Simulation summary

Compound  Space group  Functional  Result
tetragonal LaAgMgGa4  P4/mmm  PET-OMAD-S (machine-learned potential)  elastic constant C44 34.34 GPa; Poisson's ratio (Hill average) 0.279; longitudinal speed of sound in a polycrystal 4.059 km/s; transverse speed of sound in a polycrystal 2.248 km/s; elastic Debye temperature 272.3 K
AlGa3N2Sb2  P3m1  MACE-MPA-0 (machine-learned potential)  elastic constant C44 1.97 GPa; Poisson's ratio (Hill average) 0.394
Hg5S4Se  R3m  Stillinger-Weber (force field)  elastic constant C44 20.71 GPa; Poisson's ratio (Hill average) 0.342; longitudinal speed of sound in a polycrystal 3.492 km/s; transverse speed of sound in a polycrystal 1.713 km/s; elastic Debye temperature 194.1 K
tetragonal ZnIn2SnN4  I-4  DFT-PBEsol  elastic constant C44 87.95 GPa; Poisson's ratio (Hill average) 0.318; longitudinal speed of sound in a polycrystal 5.698 km/s; transverse speed of sound in a polycrystal 2.943 km/s; elastic Debye temperature 403.1 K
tetragonal NiAg2  I4/mmm  BEEF-vdW  elastic constant C44 54.52 GPa; Poisson's ratio (Hill average) 0.355; longitudinal speed of sound in a polycrystal 3.833 km/s; transverse speed of sound in a polycrystal 1.818 km/s; elastic Debye temperature 242.0 K
tetragonal MgHg4S3Te2  I-4m2  DFT-PBEsol  elastic constant C44 16.05 GPa; Poisson's ratio (Hill average) 0.380; longitudinal speed of sound in a polycrystal 3.128 km/s; transverse speed of sound in a polycrystal 1.377 km/s; elastic Debye temperature 151.5 K
tetragonal ScIn4N5  I-4m2  PET-OMat-S+D3(BJ) (machine-learned potential)  elastic constant C44 70.35 GPa; Poisson's ratio (Hill average) 0.326; longitudinal speed of sound in a polycrystal 5.657 km/s; transverse speed of sound in a polycrystal 2.874 km/s; elastic Debye temperature 384.9 K
rhombohedral In3Ga2AsSb4  R3m  DFT-PBEsol  elastic constant C44 21.57 GPa; Poisson's ratio (Hill average) 0.288; Vickers hardness (empirical estimate) 3.554 GPa; longitudinal speed of sound in a polycrystal 3.747 km/s; transverse speed of sound in a polycrystal 2.046 km/s; elastic Debye temperature 216.5 K